interfacial Si hop in Si(110)/SiO2 (model D, route Si³⁺-O-Si⁴⁺, across #7, Si-O-Si = 127°, strain ε = -3.0%) | HSE06 (CP2K, on relaxed structures) | energy change in the hop: -0.566 eV | migration barrier: 0 eV
B migration along Si²⁺-O-Si⁴⁺ at the Si(001)/SiO2 interface under -1.2% strain (model B, across site 21, Si-O-Si angle 150°) | r2SCAN (VASP, on a learned potential's structure) | energy change in the hop: 0.192 eV | migration barrier: 0.43 eV
Si²⁺ → Si³⁺ → O hop of O in Si(001)/SiO2 interface model B (entry 15, Si–Si = 2.32 Å, Si–O–Si = 138°) | PET-MAD (a learned potential) | energy change in the hop: 6.92 eV | migration barrier: 7.26 eV
C migration along the O-Si⁴⁺-O path at the Si(110)/SiO2 interface (model D, around site 32, Si-O-Si angles 158° and 128°) | PET-MAD (a learned potential) | energy change in the hop: 0.0242 eV | migration barrier: 1.98 eV
Ge hopping along Si⁴⁺-O-Si⁴⁺ in amorphous SiO2, model G (across 27: Si-O-Si 131°) | PET-MAD (a learned potential) | energy change in the hop: 0.752 eV | migration barrier: 0.77 eV